{"formula": "Na₂Li₂TaNb₃O₁₂", "sg": "R3", "xc": "PBE0", "remark": "doubtful: it includes the strain energy of another functional's geometry", "energy of mixing from NaLiNb2O6 and NaLiTa2O6 in the R3 structure [meV/atom]": 1.541}
{"formula": "NaLiTaNbO₆", "sg": "R3", "xc": "rSCAN", "remark": "doubtful: it includes the strain energy of another functional's geometry", "energy of mixing from NaLiNb2O6 and NaLiTa2O6 in the R3 structure [meV/atom]": 2.452}